DFT results

| compound | symmetry | theory | formation energy [eV per atom] |
|---|---|---|---|
| GeSb4Se4 | P-3m1 | r²SCAN+D4 | -0.17 |